When hexagonal Ti4AuInN2 (P-6m2) is calculated with PET-OMat-S (machine-learned potential), the elastic constant C<sub>44</sub> is 77.66 GPa, the Poisson's ratio ν<sub>H</sub> in the Hill approximation is 0.268, the polycrystalline P-wave velocity is 5.671 km s⁻¹, the speed of sound (shear waves, polycrystal) is 3.193 km s⁻¹ and the θ<sub>D</sub> from elastic constants is 438.2 K.
We ran r2SCAN+rVV10 on rhombohedral Ag<sub>2</sub>RuBr<sub>6</sub> (#148) and found that its magnetic moment per atom is 0.22 μB/atom.
We ran LAK on Pt5Ag4 (I4/mmm) (remark: doubtful: it includes the strain energy of another functional's geometry) and found that its heat of formation is 0.03 eV atom⁻¹.
When trigonal Ba<sub>3</sub>SrNb<sub>2</sub>O<sub>9</sub> (#164) (ε<sub>biax</sub> = -3% in the (10-10) plane) is calculated with SevenNet-0 (machine-learned potential), the lowest optical phonon frequency at Γ (imaginary shown as negative) is -101.7 cm^-1.
When stannite copper zinc germanium sulfide (#121) is calculated with PBEsol+D3(BJ), the calculated bandgap energy is 0.56 eV. Experiment gives it a band gap of 2.25 eV (stannite, 300 K, direct).
When tetragonal CaIr<sub>2</sub>SiPb (#107) is calculated with GGA-PBEsol, the heat of formation is -0.48 eV atom⁻¹.
We ran r²SCAN on monoclinic ScMo<sub>5</sub> (#12) ((001) plane strained biaxially by +1.5%, remaining dimensions unchanged) and found that its mean nearest-neighbour distance is 2.728 Å, its minimum first-shell distance around Mo is 2.638 Å and its longest Mo–X distance (X = first-shell neighbor) is 3.399 Å.
When orthorhombic cesium lead bromide (uniaxial strain ∥ [100]: +2.4%, transverse dimensions constant) is calculated with r2SCANh+SOC, the calculated direct gap E<sub>g</sub>,dir is 3.417 eV.